DFT results

The (11-20) surface of Ti2SeS in P-6m2 (8.2 Å film) was studied in DFT-r2SCAN, where its density of states N(E) averaged over approximately E_F ± 0.2 eV equals 0.840 states/eV per atom.
Within DFT-PBEsol, an O(C) center (next to 3 Ge and 1 Si) in GeSi3C in No. 1 (substituted fraction x = 1/6) is found to have a density of states N(E) averaged over approximately E_F ± 0.4 eV of 0.080 states/eV per atom.
Within revPBE, a (111) slab of Fe-Pt compound Fe3Pt (thickness ≈ 11 Å) is found to have a calculated band gap of 0.00 eV.
the thorium tungsten boride ThWB4 in No. 65 was studied in DFT-r2SCAN, where its a-axis length equals 7.510 Å, its cell parameter along the b axis equals 9.654 Å, its cell length c equals 3.763 Å, its D_calc equals 11.18 g cm⁻³, its avg. NN distance r_NN equals 2.060 Å and its average distance d_avg from Th to the 18 nearest atoms equals 2.915 Å. Measurements on it find a density of 11.25 g/cm³ (X-ray density, X-ray diffraction).
Within DFT-PBEsol, a (10-10) slab of manganese niobium arsenide MnNbAs2 (thickness ~9 Å, Bi replacing the outermost As atoms) is found to have a calculated band gap of 0.00 eV.
A B(C) center in Zr2HfCN2 in No. 164 (substituted fraction x = 1/4) was studied in DFT-r2SCAN, where its a-axis length equals 3.272 Å, its cell length c equals 8.013 Å, its ⟨d_NN⟩ (dopant site, 6-fold coordination) equals 2.317 Å and its atomic volume change ΔΩ/Ω_0 equals 1.022 %.
Within optB88-vdW, a sheet of SbBr3 in C2/m (2 layers) is found to have an electron affinity χ of 4.42 eV.
Within DFT-r2SCAN, the (010) surface of cobalt nickel boride CoNiB in No. 46 (film 7.4 angstroms in thickness) (remark: doubtful: it includes the strain energy of another functional's geometry) is found to have a surface energy per unit area of 2.96 J m⁻².